Simulation summary

In experiments on unstrained SnS2 (CdI2 type, P-3m1), the band gap is 2.21 eV (single crystal, 300 K, indirect, allowed transitions, optical absorption). When stannic sulfide (SnS$_{2}$) (space group R$\bar{3}$m) ((0001) in-plane biaxial strain of -0.8%) is calculated with N12-SX, the calculated bandgap energy is 2.34 eV.
We ran PBEsol on ZrV$_{2}$CN$_{2}$ (space group Imm2) (remark: without LO-TO splitting) and found that its highest phonon wavenumber at q = 0 (without LO–TO splitting) is 669 1/cm.
We ran PET-OMat-S (machine-learned potential) on Cd2Zn2SeTe3 (space group Pmm2) and found that its volume is 31.2 A^3/atom.
We ran HSE06+D3(BJ) on HfZrSnS$_{6}$ (space group P312) and found that its volume is 21.7 A^3/atom.